HSE06 run on BiSbSe3 (#160), sheet, 2-layer slab finished: calculated band gap = 0.69 eV
LAK run on indium(III) oxide (In2O3) (#12), (110) surface plane, 9.5 Å slab finished: electron affinity (EA) = 4.78 eV [experiment: In2O3 (Ia-3): electron affinity = 4.5 eV]
revPBE run on TaIrSi2(110) surface (#31), 10.0 Å slab finished: calculated band gap = 0.00 eV
LDA run on MgZnO2 (P4/mmm), (110) surface, 10.5 Å film finished: ionisation energy = 4.74 eV
PBEsol run on NbSiC2 (#160) finished: lattice constant a = 3.185 Å, lattice parameter c = 16.59 Å, density = 4.957 g/cm3, mean nearest-neighbour distance = 1.954 Å, minimum nearest-neighbour distance = 1.914 Å
GFN1-xTB (tight binding) run on Ag5Cl3Br2 (#71) finished: electron band mass = 0.69 m0
PBE run on Bi2Sb2SeSTe4, sheet finished: direction-averaged hole mass mh (harmonic mean) = 0.468 m0, ΔE_mix vs. isostructural 2D BiSbSeTe2 and 2D BiSbSTe2 = 2.032 meV atom⁻¹
r2SCAN+D3(BJ) run on LuOBiS2 (#129), sheet, 1 layer thick finished: electron band mass = 0.13 m0
PBE run on gallium(II) sulfide (GaS), sheet finished: ionisation energy = 6.29 eV
PBE run on rhombohedral Al4C3 (R-3m), (11-20) surface, 8.4 Å film finished: electron affinity (EA) = 3.78 eV
SevenNet-0 (machine-learned potential) run on Hg2STe (#160) finished: volume per atom = 32.0 Å3/atom
PBE+rVV10L run on TiPtSi2 (Pmn21) finished: density of electronic states g(E) within roughly 0.2 eV on either side of the Fermi level = 0.352 states/eV per atom
BLYP run on β-tin Si (I41/amd) finished: density of electronic states g(E) within roughly 0.4 eV on either side of the Fermi level = 0.348 states/eV per atom
vdW-DF2 run on Ba2HF3 (#160), Se_F (site 3 of 3), substituted fraction x = 1/12 finished: total magnetization of the cell = 1 Bohr magnetons, largest single-site spin moment (m_max) = 0.484 Bohr magnetons
PBE run on CdHgTe2 (P3m1), (11-20) surface, 11.5 Å film finished: electron affinity (EA) = 4.18 eV
PBE run on Cs2Au2Br3Cl3 (#42) finished: volume per atom = 35.2 Å3/atom